Simulation summary

PtRh2Zn in Cmmm by LDA (remark: doubtful: it includes the strain energy of another functional's geometry) → E_form -0.21 eV/atom
YNbSi in P4/nmm, no. 129 by r2SCAN → E_form -0.70 eV/atom
Ta4ZnC2S in P-6m2 by r2SCAN → E_form -0.64 eV/atom
tantalum oxytriiodide in C2/m, no. 12 by PBEsol (remark: doubtful: it includes the strain energy of another functional's geometry) → E_form -1.39 eV/atom
TaNb2MoCo2 in Fmm2, no. 42 by GAM → E_form -0.02 eV/atom
WPt in P4/nmm, no. 129 by rSCAN → E_form -0.18 eV/atom
K2SnTeO6 in R3, no. 146 by r2SCAN+D3(BJ) (remark: doubtful: it includes the strain energy of another functional's geometry) → E_form -1.72 eV/atom
In2AlGaS4 in P1 by PBEsol → E_form -0.67 eV/atom
PdAg in P-6m2, no. 187 by RPA@r2SCAN → E_form -0.07 eV/atom
NbRuBi in F-43m, no. 216 by PBEsol → E_form -0.06 eV/atom
Mg3Ti2Ru in P4/mmm, no. 123 by HSE06 (remark: doubtful: it includes the strain energy of another functional's geometry) → E_form -0.15 eV/atom
SrPbHf2S6 in Imm2 by PBEsol → E_form -1.48 eV/atom